Computed values

formula & space group & theory & result \\
\hline
ordered PbSe0.5S0.5 & R-3m & a fit to the RPA's screening (on r²SCAN's bands) & screening wavenumber 1.19 Å⁻¹ \\
Li2Ba2BeSi5O14 & P21 & r²SCAN & total magnetic moment per atom 0.00 μ_B/atom \\
NaLi2Sb & Fm-3m & r²SCAN+rVV10 & mass density 3.38 g cm⁻³; signed distance to the hull of all other phases (positive above) -15 meV atom⁻¹; E_coh 2.49 eV/atom \\
Ba2LaPaO6 & Fm-3m & HSE & total magnetic moment per atom 0.00 μ_B/atom \\
Ca2BeP2 & Pmmn & r²SCAN & total magnetic moment per atom 0.00 μ_B/atom \\
La6Mg7Ag5 & P-62m & GGA-PBE & incompressibility 44 GPa \\
RbMnCrS2 & Cccm & r²SCAN & mass density 3.83 g cm⁻³; signed distance to the hull of all other phases (positive above) 17 meV atom⁻¹; E_coh 3.77 eV/atom \\
Sr2Mn2CuP2N & Immm & r²SCAN & signed distance to the hull of all other phases (positive above) 100 meV atom⁻¹ \\